First-principles data

1. tetragonal LaIr2B2N (I4/mmm, No. 139): HSE03 DOS within ~0.2 eV of E_F 0.114 states/eV per atom, polycrystalline shear modulus in the Voigt-Reuss-Hill approximation 105.4 GPa, VRH-averaged elastic modulus E 276.6 GPa, elastic stiffness constant C11 358.3 GPa, elastic stiffness constant C12 197.7 GPa, elastic stiffness constant C13 181.5 GPa
2. orthorhombic WNi2 (Immm, No. 71), (001) in-plane biaxial strain of -2%: OFR2 DOS within ~0.2 eV of E_F 0.584 states/eV per atom, average v_F 4.149 10⁵ m/s
3. tetragonal CaZnCu (P4/nmm, No. 129): hybrid DFT (HSE06) DOS within ~0.2 eV of E_F 0.462 states/eV per atom
4. monoclinic Au4AgIn (C2/m, No. 12), under uniaxial strain of -1.6% in the [001] direction: optB86b-vdW DOS within ~0.2 eV of E_F 0.301 states/eV per atom
5. orthorhombic Ba2Au4ZnGaIn2 (C222, No. 21): AM05 DOS within ~0.2 eV of E_F 0.547 states/eV per atom
6. trigonal ZrPt2S2Te4 (P3m1, No. 156), at 1.5 gigapascals: vdW-DF3-opt1 DOS within ~0.2 eV of E_F 0.385 states/eV per atom
7. cubic Hf3ZrCN3 (Pm-3m, No. 221): DFT-LDA DOS within ~0.2 eV of E_F 0.276 states/eV per atom
8. rhombohedral TaNbCN (R3m, No. 160): LDA (VWN) DOS within ~0.2 eV of E_F 0.286 states/eV per atom, average v_F 7.712 10⁵ m/s